- ilmenite-type zinc metagermanate [R-3], Co_Ge, 1 in every 8 substituted: r²SCAN unit-cell edge length a 4.975 Å, cell parameter along the c axis 13.81 Å, average of the 6 shortest interatomic distances from the doping site 1.961 Å, atomic volume change ΔΩ/Ω0 0.069 %
- ScSb3Se4Te2 [Cm]: PET-OMat-S+D3(BJ) (machine-learned potential) Voigt–Reuss–Hill shear modulus 20.55 GPa, VRH Young's modulus 51.91 GPa, Hill-averaged Poisson ratio 0.263
- delafossite CuAlO2 [R-3m], Pt substituting for Al, 1 in 16: GGA-PBEsol total magnetization of the cell 1 μ_B, maximum spin magnetic moment on a single atom 0.510 μ_B
- ScVCr2O6 [R3], Va_Sc (q = 0), 40-atom simulation cell, with respect to the elemental phases: GGA-PBEsol defect formation energy 5.57 eV
- ordered SnS0.2Se0.8 [I4/mmm], (110)-oriented surface, slab thickness = 11.8 Å: r²SCAN average nearest-neighbour interatomic distance 2.709 Å, film thickness measured between the outermost atomic centers 9.080 Å, shortest interatomic distance d_min 2.567 Å
- FeCo3Ni8 [P-31m]: PBEsol+DMFT computed electronic band gap 0.00 eV
- Sn6Ge5Si [P3m1], Ga substituting for Sn (site 4 of 6), 1 in 24: BEEF-vdW (remark: doubtful: the average over energy may be far from the value at the Fermi level itself, and can even change the other way) mean density of states in a window of roughly ±0.4 eV centred on EF 0.147 states/eV per atom
- Sc4IrBi2 [C2/c]: r2SCAN+D3(BJ) mean density of states in a window of roughly ±0.4 eV centred on EF 0.632 states/eV per atom
- calcium metavanadate [C2/m], Ir_V, 1 in every 6 substituted: r²SCAN computed widest band gap in the vicinity of the Fermi level 1.581 eV, computed energy separation between the highest filled and lowest empty states 0.743 eV
- Heusler MnCo2Ge, Ir_Mn, 25% Ir-doped: PBEsol+DMFT highest long-lived on-site d-electron moment in the paramagnetic (PM) phase 3.429 μ_B, largest instantaneous d-shell moment m_inst 3.605 μ_B
- RhO2 [Pa-3], (110) surface, 6.8 Å film: HSE (remark: doubtful: it includes the strain energy of another functional's geometry) surface energy σ 1.72 J/m^2
- Sc3Pt4In [R-3m], (10-10) surface, 6.6 Å film: vdW-DF3-opt2 mean density of states in a window of roughly ±0.2 eV centred on EF 0.626 states/eV per atom
- YScCu2O4 [P-3m1], (11-20)-oriented surface, slab thickness = 8.4 Å: r2SCAN+rVV10 computed electronic band gap 2.35 eV
- CaPt2Ga2 [P4/nmm], v_Ca (q = 0), 30-atom simulation cell, with respect to the elemental phases: GGA-PBEsol defect formation energy 3.39 eV
- In3NPSb [Cm], v_Sb (q = 0) (site 2 of 2), 36-atom simulation cell, with respect to the elemental phases: OFR2 (remark: doubtful: it includes the strain energy of another functional's geometry) defect formation energy 0.88 eV
- Cd3Zn2SeTe4 [R3m], (11-20) surface, 8.8 Å film: rev-vdW-DF2 electron affinity χ 3.91 eV
- AuCu5Sn6 [R-3], (11-20) surface, 3.6 Å film: vdW-DF-cx mean density of states in a window of roughly ±0.2 eV centred on EF 0.563 states/eV per atom
- Sc5Ga2Te [Fmmm], v_Ga (q = 0), 32-atom simulation cell, with respect to the elemental phases: PET-OMAD-S (machine-learned potential) defect formation energy 2.36 eV
- Sc5Sn2Sb [I4/mcm]: AM05 (remark: doubtful: the average over energy may be far from the value at the Fermi level itself, and can even change the other way) mean density of states in a window of roughly ±0.4 eV centred on EF 1.172 states/eV per atom
- ordered Ga0.375Al0.625As0.5Sb0.5 [R3m], S_Sb (site 4 of 4), 1 in every 12 substituted: r²SCAN (remark: doubtful) substitutional energy -0.55 eV
- MgZn2N2 [P-3m1], (10-11)-oriented surface, slab thickness = 12.8 Å: HSEsol (remark: doubtful: it includes the strain energy of another functional's geometry) surface energy σ 1.27 J/m^2
- ordered Sn0.5Ge0.5Se0.5Te0.5 [P3m1], Ge_i (q = 0), 48-atom simulation cell, with respect to the elemental phases: LDA (remark: doubtful: it includes the strain energy of another functional's geometry) defect formation energy 1.92 eV
- VTa2NbC4 [R-3m], Cr substituting for Nb, 1 in 4: PET-OMat-S (machine-learned potential) substitutional energy 1.61 eV
- Ag3Te [Pm-3m], (111)-oriented surface, slab thickness = 9.8 Å: r2SCAN+SOC vacuum work function 4.50 eV
- Mg3Au [P63cm], In_Au, 1 in every 6 substituted: r2SCAN+SOC (remark: doubtful: it includes the strain energy of another functional's geometry) substitutional energy 1.39 eV
- W5Ag3 [Immm], (100)-oriented surface, slab thickness = 5.0 Å: HSE computed electronic band gap 0.00 eV
- ScCuSe2 [P3m1]: BEEF-vdW computed widest band gap in the vicinity of the Fermi level 0.696 eV, computed energy separation between the highest filled and lowest empty states 0.696 eV
- Zn2PBr [I-42d], P_Br (q = 0), 32 atoms/cell: GGA-PBEsol (remark: doubtful: the moment doesn't fit the electron count, so bands are partly filled on this k-mesh) total magnetization of the cell 0.653 μ_B, maximum spin magnetic moment on a single atom 0.097 μ_B
- MnRuCoSn [F-43m]: HSE computed electronic band gap 0.00 eV
- ordered LiGaSe0.5Te1.5 [C2]: r²SCAN incompressibility 32 GPa
- WSSe [Pnnm], sheet, 3 layers: mTASK IP 4.99 eV
- Ti2NbSb [P4/mmm]: r²SCAN atomic volume 18.1 Å³ per atom